First-principles data

YTiNbO6 (space group P21/c) / r2SCAN / atomic volume: 11.7 Å3/atom
BeNiAl4O8 (space group R-3m), (0001) surface / r2SCAN+U / surface energy: 2.85 J m⁻²
AuZn3 (space group Pm-3n) / r2SCAN / calculated band-gap energy: 0.00 eV [observed: band gap 0 eV (primitive cubic, a metal, no gap)]
MnCo5GeSi (space group Pmmn) / r2SCAN / maximum local magnetic moment: 3.24 μ_B / saturation magnetic polarisation Js: 1.32 T / magnitude of the spin polarisation of the Fermi-level density of states: 36 % / energy gain of the FM state over the most stable alternative spin configuration: 53 meV per magnetic atom
YZr36Ni11N12 (space group Pmm2), (011) face, no spin / r2SCAN / surface energy: 1.85 J m⁻²
orthorhombic CaZrO3 (space group Pnma), (100) surface / r2SCAN (remark: on (100), nearest to O) / r2SCAN activation energy for H2 dissociation from the gas phase: 0.22 eV / r2SCAN E_act for H2_ads dissociation: 0.31 eV / r2SCAN saddle-point energy for H2 dissociation: 0.22 eV
Hf5TiC6 (space group P4/mmm) / r2SCAN / atomic volume: 12.2 Å3/atom
CsCaPO4 (cesium calcium phosphate) (space group I-4) / HSE06 / calculated band-gap energy: 5.87 eV
K2PbZnO4 (space group P2/c) / r2SCAN / atomic volume: 14.2 Å3/atom
ZnGaAlTeSe3 (space group P1) / r2SCAN+rVV10 / density: 4.92 g/cm³ / formation energy with respect to competing phases: 29 meV atom⁻¹ / atomisation energy per atom: 3.49 eV per atom
LiHg2GaSe4 (space group Pna21) / r2SCAN / shear modulus G: 16 GPa / Young's modulus: 43 GPa
Zr2FeAl3 (space group R-3m) / r2SCAN / bulk modulus K: 122 GPa
Ta10C9 (space group R-3m) / r2SCAN / shear modulus G: 212 GPa / Young's modulus: 523 GPa [observed: TaC0.90 (alloy, B1, Fm-3m): Young's modulus 477 GPa (polycrystal, 298 K, acoustic measurements)]
HgAl2GeAs4 (space group I-42m) / r2SCAN+rVV10 / density: 5.49 g/cm³ / formation energy with respect to competing phases: 37 meV atom⁻¹ / atomisation energy per atom: 3.36 eV per atom
Zn14AuHf13O42 (space group P1) / Slack's formula on r2SCAN's elastic constants / lattice thermal conductivity estimated with the Slack equation at 300 K: 2.3 W/m-K
In3AlO6 (space group R-3) / r2SCAN / bulk modulus K: 181 GPa
Ni2Si3 (space group P-3m1) / r2SCAN / density: 5.39 g/cm³ / formation energy with respect to competing phases: 205 meV atom⁻¹ / atomisation energy per atom: 4.86 eV per atom / DOS at EF: 0.43 per eV per atom
Sr16PoTe15O64 (space group P2) / r2SCAN / density: 5.09 g/cm³ / formation energy with respect to competing phases: 7 meV atom⁻¹ / atomisation energy per atom: 4.51 eV per atom
SmRh2Ge2 (space group I4/mmm) / r2SCAN / density: 9.38 g/cm³ / formation energy with respect to competing phases: -69 meV atom⁻¹ / DOS at EF: 0.52 per eV per atom
CaCdGe2N4 (space group Pc) / r2SCAN+rVV10 / atomic volume: 13.3 Å3/atom
K5Bi6Te12 (space group R-3m) / r2SCAN+rVV10 / E_form: -0.63 eV per atom
VMo2B4 (space group Immm), (101) face / r2SCAN / vacuum work function: 4.68 eV
CaMgS2 (space group R-3m) / DD-RSH-CAM / calculated band-gap energy: 4.50 eV
K19BaO(CN2)8F3 (space group C2) / derived from HSE06, and from the study of self-trapping (r2SCAN+rVV10, with the carrier's self-interaction removed), with any spin-orbit correction / calculated bandgap with any SOC correction, minus the depth of the hole polaron level: 2.45 eV